Computed values

When CoAsS (space group Pbca) is calculated with r²SCAN, the enthalpy of formation is -0.46 eV atom⁻¹.